- the Σ11 (441)/(-2-25)[1-10] asymmetric tilt grain boundary in CsCl-type IrAl: RPBE (remark: not checked against measurements) W_sep 2.71 J/m2
- β-Si3N4(0001) with 6.0 OH/nm² and 6.0 NH/nm², tetraisopropoxohafnium adsorbed, 1.50 nm² cell: transition-state theory on ωB97M-V//r²SCAN+rVV10 (remark: not checked against measurements; the slab has a lower form) Arrhenius activation energy of molecular desorption at 250 °C 1.73 eV, base-10 logarithm of the rate constant for desorption of the intact molecule in s⁻¹ at 150 °C 1.0, base-10 logarithm of the rate constant for desorption of the intact molecule in s⁻¹ at 250 °C 5.0, base-10 logarithm of the rate constant for desorption of the intact molecule in s⁻¹ at 350 °C 7.6, base-10 logarithm of the rate constant for desorption of the intact molecule in s⁻¹ at 450 °C 9.6
- low-density amorphous InGaZnO4 (5.24 g/cm³) with one O atom replaced by N, at an O site originally bonded to Ga at 1.82 Å, In at 2.15 Å, In at 2.19 Å, Fermi level at the conduction band minimum, against ½N2 and ½O2: HISS (remark: a learned potential made the glass; not checked against measurements, and a related check on crystals missed; one site in one model) E^f (q = +1) 6.93 eV, E^f (q = -1) 4.33 eV
- otherwise clean Si(001)-2×1, with one P atom in the nearest like top site that isn't bonded to the site, reaction PH2* → PH* + H* (decomposition of an adsorbed fragment; the group's H moves to a surface Si atom that is two bonds from its site, and its P atom bonds to a surface Si atom that is bonded to its site) at the two atoms of one dimer (Si-PH2 and Si-H), 2.36 nm² cell: r²SCAN+rVV10 (remark: a bare dimer is flat rather than buckled in some state; its electronic state is in doubt) product-state bond length of the newly formed H–Si bond 1.49 Å, product-state bond length of the newly formed P–Si bond 2.27 Å